Ti3MoAl2 (P-3m1) | r²SCAN | modulus of elasticity in shear 76 GPa | Young's modulus 194 GPa